PBEsol run on InGa₃Se₃S, neutral point defect v_Se (next to 3 Ga) in a sheet, calculated in a cell of 48 atoms finished: calculated largest spacing between adjacent energy levels near the Fermi level = 1.070 eV, calculated energy gap between occupied and unoccupied states = 1.070 eV
PET-OMat-S (machine-learned potential) run on tantalum gallium nitride Ta₄Ga₂N (space group Pbam), neutral point defect v_Ta (15-fold site), 28-atom supercell, referenced to the pure elements finished: defect formation energy = 2.41 eV
r²SCAN+rVV10 run on RbMgCrF6 (space group P312), (11-20) surface, 10.5 Å film finished: magnetic moment per atom = 0.33 Bohr magnetons per atom
optPBE-vdW run on Pd8SbTe2 (space group C2/m), (100) surface, 21.4 Å film finished: electron work function = 4.70 eV